Task: estimate the r2SCAN+rVV10 result for RbSnBrCl2 [P21/m, No. 11].
Answer: mean Bader basin volume (Rb) 27.9 Å³, mean Bader basin volume (Sn) 26.4 Å³, mean Bader basin volume (Br) 40.9 Å³ and mean Bader basin volume (Cl) 33.5 Å³